{"formula": "amorphous InGaZnO4 of low density (5.24 g/cm³)", "case": "Zn atom (neighbours O at 1.92, 1.96, 2.04 and 2.21 Å; nearest metal Zn at 2.87 Å; 3.07 Å from the defect) at an O vacancy (charge +2; the missing O was bonded to 2 In and 2 Zn; nearest metals Zn at 2.3 Å, Zn at 3.1 Å, In at 3.1 Å and In at 3.2 Å)", "xc": "HSE06 on r²SCAN geometries", "remark": "such values missed their lab check; a learned potential made the glass", "quadrupole coupling C_Q of ⁶⁷Zn [MHz]": -26.9, "field-gradient asymmetry η": 0.23}